DFT results

r²SCAN predicts that AlLa5O13Si2 (Pm, monoclinic) has an effective mass of holes in the b direction of 0.85 m₀, a mh at 3° to the (001) plane normal of 17 m₀ and a hole effective mass mh* at 3° from [100] of 28 m₀.
r2SCAN+U+rVV10 gives Cl6InKNi (P312, trigonal) a mh* (ab plane) of 5.2 m₀.
r²SCAN gives Y4Al2O9 (P21/c) a hole effective mass along the a axis of 4.7 m₀, an effective mass of holes in the b direction of 20 m₀ and an effective mass of holes along c* of 24 m₀.
r²SCAN predicts that AgBSe2 (P2_1, monoclinic) has an effective mass of holes in the b direction of 0.29 m₀, a hole effective mass mh* at 5° from [100] of 0.90 m₀ and a mh at 5° to the (001) plane normal of 4.5 m₀.
r²SCAN predicts that Be2Eu2O7Si (P-42_1m, tetragonal) has a mh* (ab plane) of 3.5 m₀ and an effective mass of holes in the c direction of 2.9 m₀.
r2SCAN+U predicts that Mg14NiO16V (Pmmm, orthorhombic) has a hole effective mass along the a axis of 37 m₀ and an effective mass of holes in the c direction of 37 m₀.
r2SCAN+U gives CoO8S2 (P1, triclinic) a mh at 20° to the (001) plane normal of 10 m₀ and an effective hole mass along a direction 8 degrees from the crystallographic b axis of 32 m₀.
r2SCAN+U gives AlKMnO4 (P2/m, monoclinic) a valence-band hole effective mass at an angle of 3° to the reciprocal axis a* of 2.1 m₀, a valence-band hole effective mass at an angle of 3° to c of 4.6 m₀ and an effective mass of holes in the b direction of 8.6 m₀.
r2SCAN+rVV10 predicts that Rb2TlInBr4 (P2/m) has a hole mass along an axis tilted 9° from [10−1] of 4.3 m₀, an effective mass of holes in the b direction of 4.4 m₀ and a hole mass along an axis tilted 9° from [101] of 5.8 m₀.
r²SCAN predicts that ZrO2 (Pnma) has an effective mass of holes in the b direction of 1.4 m₀, an effective mass of holes in the c direction of 3.0 m₀ and a hole effective mass along the a axis of 3.2 m₀.
r2SCAN+rVV10 predicts that H8N2O5S2 (Pnma, orthorhombic) has a hole effective mass along the a axis of 7.7 m₀, an effective mass of holes in the c direction of 8.4 m₀ and an effective mass of holes in the b direction of 41 m₀.
r2SCAN+rVV10 gives C20H11ClN2O2 (P-1, triclinic) an effective hole mass along a direction 3 degrees from the crystallographic b axis of 1.9 m₀, a valence-band hole effective mass at an angle of 23° to the reciprocal axis a* of 14 m₀ and a hole mass along an axis tilted 16° from [10−1] of 22 m₀.
r²SCAN gives AsF7Zn (Imma, orthorhombic) a hole effective mass along the a axis of 1.2 m₀, an effective mass of holes in the b direction of 4.1 m₀ and an effective mass of holes in the c direction of 8.0 m₀.
r2SCAN+rVV10 gives H6NO3P (P2_1/c, monoclinic) an effective mass of holes in the c direction of 2.9 m₀, an effective mass of holes in the b direction of 5.6 m₀ and a hole effective mass along a* of 18 m₀.
r²SCAN gives Al2CdGeO6 (C2/c, monoclinic) a hole effective mass mh* at 15° from [100] of 4.0 m₀ and a mh at 15° to the (001) plane normal of 14 m₀.
r²SCAN predicts that Bi2Cl2MgMnS4 (C2/m, monoclinic) has a hole effective mass along the a axis of 0.60 m₀, an effective mass of holes in the b direction of 0.68 m₀ and an effective mass of holes in the c direction of 8.8 m₀.
r²SCAN gives F8HgLaNa2 (P-1, triclinic) a hole mass along an axis tilted 4° from [1−10] of 6.0 m₀ and a hole mass along an axis tilted 13° from [11−1] of 16 m₀.
r²SCAN gives BaAu2F8 (I-4) a mh* (ab plane) of 37 m₀ and an effective mass of holes in the c direction of 40 m₀.
r2SCAN+U predicts that ScTi2O5 (Cc) has a valence-band hole effective mass at an angle of 17° to c of 3.9 m₀, an effective mass of holes in the b direction of 7.7 m₀ and a valence-band hole effective mass at an angle of 17° to the reciprocal axis a* of 7.9 m₀.
r²SCAN predicts that ClFOSn2 (Cmme, orthorhombic) has an effective mass of holes in the b direction of 0.61 m₀, a hole effective mass along the a axis of 3.5 m₀ and an effective mass of holes in the c direction of 7.5 m₀.
r2SCAN+rVV10 gives SrSn2S3 (P21/c) an effective mass of holes in the b direction of 0.25 m₀, a hole mass along an axis tilted 18° from [101] of 0.30 m₀ and a m*h (∥ [10−1]) of 0.42 m₀.
r2SCAN+rVV10 gives C6H16Cl2N2O3 (P2_1, monoclinic) a hole effective mass along the a axis of 4.5 m₀, an effective mass of holes in the b direction of 11 m₀ and an effective mass of holes along c* of 18 m₀.
r2SCAN+U+rVV10 predicts that Br8Co2CsLa (R-3, rhombohedral) has a mh* (ab plane) of 3.9 m₀.
r²SCAN gives F6KLiTi (P312, trigonal) a mh* (ab plane) of 41 m₀ and an effective mass of holes in the c direction of 32 m₀.